First-principles data

amorphous indium-zinc oxide (1:5 In:Zn), O atom (neighbours Zn at 1.98 Å (which has 4 O), Zn at 2.00 Å (4 O), In at 2.08 Å (5 O), In at 2.29 Å (6 O)), defect-free, quenched sample 5, 1 eV broadening, energy scale calibrated to ZnO's measured peak / r²SCAN with half a core hole (remark: not checked against measurements; a learned potential made the glass) / peak cross-section of the O K-edge absorption (1st of 2 peaks) 0.85 Mb / peak cross-section of the O K-edge absorption (2nd of 2 peaks) 1.26 Mb
In-Ga-Zn oxide (amorphous, 3:1:1 metal atomic ratio), In atom (bonded to 6 O; to 5 O without the defect; 3.76 Å from the defect) at interstitial H (charge -1; as H on metal; nearest metals In at 1.8 Å, In at 2.2 Å, In at 2.8 Å, Ga at 3.6 Å and In at 3.6 Å) / HSE06 on r²SCAN geometries (remark: such values missed their lab check, which had only other elements; a learned potential made the glass; the structure isn't a minimum in HSE06; usually not the lowest form at this charge; includes a lasting rearrangement of the glass) / quadrupole coupling C_Q of ¹¹⁵In -152 MHz
interstitial H in the subsurface of Co/Si-terminated CoSi2(110), the most weakly bound atom of an adsorbed layer of 9.9 H atoms/nm² (8 per cell), with the others left on the surface, most stable site 2.15 to 4.3 Å deep / RPBE on rescaled rev-vdW-DF2 geometries (remark: the same calculation in rev-vdW-DF2 missed its lab check on pure metals; reference state: metastable, as a structure with another adatom moved lies lower) / energy relative to H on the surface 1.24 eV
amorphous gallium-zinc oxide (5:1 Ga:Zn), O atom (neighbours Ga at 1.83 Å (which has 4 O), Ga at 1.87 Å (5 O), Zn at 2.07 Å (5 O)), defect-free, quenched sample 2, 1 eV broadening, energy scale calibrated to ZnO's measured peak / LAK with a full core hole on r²SCAN geometries (remark: not checked against measurements; a learned potential made the glass) / peak cross-section of the O K-edge absorption (1st of 2 peaks) 1.07 Mb / peak cross-section of the O K-edge absorption (2nd of 2 peaks) 1.26 Mb